Sn adatom on Ru(0001)
functional: transition-state theory on RPBE with r2SCAN+rVV10's prefactor
remark: the same calculation in r2SCAN+rVV10 missed its lab check on barriers
hopping rate per path in the easiest direction at 25 °C: 7e+10 s⁻¹

gas-phase adduct of Rh(NH<sub>2</sub>)<sub>2</sub>Cl with NH<sub>3</sub> preceding protonolysis to Rh(NH<sub>2</sub>)<sub>3</sub> and HCl, singlet state
functional: r2SCAN-D4//ωB97X-D3(BJ)
remark: not checked against measurements
enthalpy at 298 K with respect to the infinitely separated reactants: -58.9 kJ mol⁻¹

bare GaN(10-10) surface, intact adsorbed SiH3(NiPr2), surface coverage 1.01 nm⁻²
functional: r2SCAN on r2SCAN+rVV10 geometries
remark: at best metastable, as a reacted form is lower
adsorbate-induced vacuum level shift relative to the adsorbate-free surface: -1.33 eV

C substituting for O, with F added, near the a-Al<sub>2</sub>O<sub>3</sub>/a-InGaZnO<sub>4</sub> interface, z = 2.8 Å into amorphous InGaZnO<sub>4</sub>, with z = 0 at interface 1
functional: HISS
remark: one site in one model; the glass itself may hold the carrier; includes a wider rearrangement of the stack; an unsure charge correction; the same calculation in HSE06 missed its lab check
defect level (+5/+3) above E<sub>V</sub> of a-InGaZnO<sub>4</sub>: 3.07 eV

HfSiO4 (I41/amd), Sb on Hf's site, charge 0, spin 1/2, about D2d symmetry, nucleus: O with 1 Si at 1.63 Å, 1 Sb at 2.15 Å and 1 Hf at 2.23 Å, 2.15 Å from the atom with the most spin, mean of 4 alike
functional: r2SCAN on HSE06 geometries
remark: this charge is never the stable one; in a test radical the isotropic part was over 25% off the all-electron value
¹⁷O isotropic hyperfine coupling constant: -89.5 MHz
anisotropic part b of the ¹⁷O hyperfine interaction (A∥ = a<sub>iso</sub> + 2b): -13.7 MHz

(111) face of bare palladium, ordered monolayer of the amine C18H39N (R-NH2 → RNH2*, R = octadecyl), 1-molecule cell, 3.81 molecules/nm²
functional: optB88-vdW on rev-vdW-DF2 geometries
remark: not checked against measurements; r2SCAN+rVV10's magnetism here may be an artefact
reaction energy per molecule relative to the uncoated surface and gas-phase molecules (negative = favorable): -3.09 eV

ordered Hf<sub>0.5</sub>Zr<sub>0.5</sub>O<sub>2</sub> (Pc, monoclinic), Ta–vacancy complex (Ta<sub>Hf</sub>–V<sub>O</sub>), polar orthorhombic phase, Hf and Zr in alternate (001) planes, charge +1, on the O site with 2 Hf at 2.13 to 2.25 Å and 2 Zr at 2.13 to 2.26 Å, atom: Ta with 6 O at 1.93 to 2.19 Å, part of the defect
functional: PBEsol ΔSCF on r2SCAN geometries
remark: such values missed their lab check, which had only other elements; the frozen core may make Ta's shifts 10 to 20% too large
Ta 4f XPS chemical shift vs. Ta on the Hf site (q = +1): -1.08 eV

bare monoclinic ZrO2(-111), surface O atom (bonded to 2 Zr, and to Ta of the adsorbate; 0.1 Å above the adsorbate-free surface's top heavy atom) beside reacted Ta(NtBu)(NEt2)3 (split into C12H29N3Ta (on O and Zr) and C4H10N (on Zr)), coverage 0.56 per nm²
functional: r2SCAN ΔSCF on r2SCAN+rVV10 geometries
remark: its lab check passed, but had no case like this; other products may be lower
E<sub>B</sub>(O 1s) (adsorbate-free surface E<sub>vac</sub> = 0, calibrated to one experimental line): 536.00 eV
oxygen 1s core-electron binding energy shift (ΔCEBE) from the same level in the substrate: 0.85 eV
O 1s initial-state shift vs. the substrate line: 0.73 eV
relaxation contribution to the O 1s chemical shift with respect to the substrate peak: 0.12 eV